Formula, Method, Remark, Result
amorphous hafnium zirconium aluminum oxynitride (Hf0.43Zr0.35Al0.22O1.725N0.11), r2SCAN with HSE06's shift, a learned potential made the glass, computed E_Tauc 4.39 eV; index of refraction at 633 nm 2.096
a-Hf0.68Ta0.32O2.16, r2SCAN with HSE06's shift, a learned potential made the glass, computed E_Tauc 4.88 eV; index of refraction at 633 nm 2.117
amorphous aluminum hafnium zirconium oxynitride (Al0.56Hf0.22Zr0.22O1.451N0.179), r2SCAN with HSE06's shift, a learned potential made the glass, computed E_Tauc 4.53 eV; index of refraction at 633 nm 1.982
amorphous zirconium aluminum strontium lanthanum oxynitride (Zr0.64Al0.17Sr0.14La0.05O0.912N0.559), r2SCAN with HSE06's shift, a learned potential made the glass, computed E_Tauc 3.41 eV; index of refraction at 633 nm 2.277
a-La0.3Hf0.26Ta0.22Y0.22O1.85, r2SCAN with HSE06's shift, a learned potential made the glass, computed E_Tauc 5.14 eV; index of refraction at 633 nm 2.055
amorphous zirconium yttrium aluminum oxynitride (Zr0.8Y0.13Al0.07O1.093N0.538), r2SCAN with HSE06's shift, a learned potential made the glass, computed E_Tauc 3.53 eV; index of refraction at 633 nm 2.375
a-Ge0.49Se0.28S0.23, r2SCAN with HSE06's shift, "a learned potential made the glass; this method failed a lab check: Tauc gap, between like materials", computed E_Tauc 0.973 eV
amorphous silicon calcium oxynitride (Si0.67Ca0.33O0.96N0.473), r2SCAN with HSE06's shift, a learned potential made the glass, computed E_Tauc 5.17 eV; index of refraction at 633 nm 1.749
amorphous Zr oxynitride with 49% N, r2SCAN with HSE06's shift, a learned potential made the glass, computed E_Tauc 3.00 eV; index of refraction at 633 nm 2.605
amorphous La78Hf11Mg11 oxide, r2SCAN with HSE06's shift, a learned potential made the glass, computed E_Tauc 5.00 eV; index of refraction at 633 nm 2.057
amorphous silicon boron oxynitride (Si0.77B0.23O0.846N0.692), r2SCAN with HSE06's shift, a learned potential made the glass, computed E_Tauc 5.12 eV; index of refraction at 633 nm 1.721
a-Hf0.83Sr0.09La0.08O1.87, r2SCAN with HSE06's shift, a learned potential made the glass, computed E_Tauc 5.54 eV; index of refraction at 633 nm 2.038
amorphous zirconium hafnium oxynitride (Zr0.54Hf0.46O1.333N0.444), r2SCAN with HSE06's shift, a learned potential made the glass, computed E_Tauc 3.62 eV; index of refraction at 633 nm 2.342
a-Ge0.36Se0.36Te0.28, r2SCAN with HSE06's shift, "a learned potential made the glass; this method failed a lab check: Tauc gap, between like materials", computed E_Tauc 0.887 eV
amorphous zirconium strontium scandium oxynitride (Zr0.76Sr0.18Sc0.06O1.302N0.325), r2SCAN with HSE06's shift, a learned potential made the glass, computed E_Tauc 3.76 eV; index of refraction at 633 nm 2.258
amorphous Si26Te74, r2SCAN with HSE06's shift, "a learned potential made the glass; this method failed a lab check: Tauc gap, between like materials", computed E_Tauc 0.973 eV
amorphous Al64Si24B12 oxynitride with 17% N, r2SCAN with HSE06's shift, a learned potential made the glass, computed E_Tauc 5.55 eV; index of refraction at 633 nm 1.676
a-S0.65Ge0.35, r2SCAN with HSE06's shift, "a learned potential made the glass; this method failed a lab check: Tauc gap, between like materials", computed E_Tauc 2.38 eV
a-Si0.42Se0.37Ge0.21, r2SCAN with HSE06's shift, "a learned potential made the glass; this method failed a lab check: Tauc gap, between like materials", computed E_Tauc 1.24 eV
a-Se0.57As0.31Ge0.06Si0.06, r2SCAN with HSE06's shift, "a learned potential made the glass; this method failed a lab check: Tauc gap, between like materials", computed E_Tauc 1.64 eV
amorphous Al49Zr24Sr21Hf6 oxide, r2SCAN with HSE06's shift, a learned potential made the glass, computed E_Tauc 5.47 eV; index of refraction at 633 nm 1.834
amorphous Zr74Si16Sc10 oxide, r2SCAN with HSE06's shift, a learned potential made the glass, computed E_Tauc 5.26 eV; index of refraction at 633 nm 2.085
a-Te0.73Ge0.17As0.1, r2SCAN with HSE06's shift, "a learned potential made the glass; this method failed a lab check: Tauc gap, between like materials", computed E_Tauc 0.600 eV
amorphous hafnium zirconium oxynitride (Hf0.73Zr0.27O1.021N0.653), r2SCAN with HSE06's shift, a learned potential made the glass, computed E_Tauc 3.21 eV; index of refraction at 633 nm 2.440
a-Ta0.81Pb0.19O2.21, r2SCAN with HSE06's shift, a learned potential made the glass, computed E_Tauc 4.38 eV; index of refraction at 633 nm 2.140
amorphous Ge25Si8S34Se33, r2SCAN with HSE06's shift, "a learned potential made the glass; this method failed a lab check: Tauc gap, between like materials", computed E_Tauc 1.76 eV
a-Hf0.79Al0.12Sr0.09O1.85, r2SCAN with HSE06's shift, a learned potential made the glass, computed E_Tauc 5.55 eV; index of refraction at 633 nm 2.019
melt-quenched amorphous (Ta2O5)0.471(TiO2)0.529, r2SCAN with HSE06's shift, a learned potential made the glass, computed E_Tauc 4.21 eV; index of refraction at 633 nm 2.220
a-Al0.4Mg0.38Hf0.22O1.42, r2SCAN with HSE06's shift, a learned potential made the glass, computed E_Tauc 5.57 eV; index of refraction at 633 nm 1.785
a-Al0.6Hf0.4O1.7, r2SCAN with HSE06's shift, a learned potential made the glass, computed E_Tauc 5.82 eV; index of refraction at 633 nm 1.875
a-La0.27Hf0.26Zr0.24Y0.23O1.75, r2SCAN with HSE06's shift, a learned potential made the glass, computed E_Tauc 5.24 eV; index of refraction at 633 nm 2.088
amorphous Si68Ca26B6 oxynitride with 45% N, r2SCAN with HSE06's shift, a learned potential made the glass, computed E_Tauc 5.32 eV; index of refraction at 633 nm 1.780